r2SCAN+rVV10 gives orthorhombic MgCuAl₂ (Cmcm) a near-Fermi-level density of states (DOS, window half-width ≈ 0.4 eV) of 0.254 states/eV per atom. DFT (LDA) gives neutral C at an interstitial site in hexagonal BaAu₅ (P6/mmm) (supercell size: 36 atoms) a near-Fermi-level density of states (DOS, window half-width ≈ 0.4 eV) of 0.371 states/eV per atom. DFT-r2SCAN gives Ga incorporated on the Al sublattice (next to 4 Cu and 4 Ir) in tetragonal IrCoCuAl₃ (P4mm) (1 of 12 replaced) a near-Fermi-level density of states (DOS, window half-width ≈ 0.4 eV) of 0.226 states/eV per atom, a near-E_F spin polarization of 3.82 %, a net spin magnetization integrated over the cell of 2.14 μ_B and a largest on-site spin moment of 0.754 μ_B. DFT-r2SCAN predicts that P incorporated on the C sublattice (site 4 of 4) in monoclinic ZrTa₆C₇ (C2/m) (1 of 21 replaced) has a near-Fermi-level density of states (DOS, window half-width ≈ 0.4 eV) of 0.294 states/eV per atom. DFT-PBEsol predicts that Si incorporated on the In sublattice in rhombohedral HgIn (R3̄m) (doped with 12.5% silicon and biaxially strained by +2.4% in the (0001) plane) has a near-Fermi-level density of states (DOS, window half-width ≈ 0.4 eV) of 0.418 states/eV per atom. DFT-r2SCAN gives Nb substituting for W in Ta2WMoN4 (P-6m2) (1 in 4) a near-Fermi-level density of states (DOS, window half-width ≈ 0.4 eV) of 0.305 states/eV per atom. DFT-PBEsol gives Ga incorporated on the Sn sublattice in trigonal ordered Sn₀.₁₂₅Ge₀.₇₅Si₀.₁₂₅ (P3m1) (1 of 4 replaced) (remark: doubtful) a near-Fermi-level density of states (DOS, window half-width ≈ 0.4 eV) of 0.088 states/eV per atom. DFT-PBE predicts that tetragonal Ni₄AgCuSn₂ (P4/mmm) has a near-Fermi-level density of states (DOS, window half-width ≈ 0.4 eV) of 0.582 states/eV per atom.